When gaseous RhBr(CO)3⁻ (doublet, anion of: bromotricarbonylrhodium) is calculated with ωB97X-D3(BJ), the Rh-Br internuclear distance is 2.590 angstrom, the center-to-ligand d$_{min}$(Rh–C) is 1.868 angstrom, the max. central atom-ligand distance d(Rh-C) is 1.924 angstrom, the smallest Br–Rh–C valence angle is 94 °, the largest bromine–rhodium–carbon bond angle is 149 ° and the minimum bond angle θ(C–Rh–C) is 96 °.

We ran ωB97X-D3(BJ) on gaseous RhBr(CO)3⁺ (doublet, cation of: bromotricarbonylrhodium) and found that its Rh-Br internuclear distance is 2.359 angstrom, its r(Rh-C) (center to ligand) is 1.989 angstrom, its smallest Br–Rh–C valence angle is 86 °, its largest bromine–rhodium–carbon bond angle is 159 °, its minimum bond angle θ(C–Rh–C) is 94 ° and its maximum C-Rh-C angle is 171 °.

We ran ωB97X-D3(BJ) on gaseous RhBr⁻ (doublet, anion of: rhodium monobromide) and found that its Rh-Br internuclear distance is 2.433 angstrom.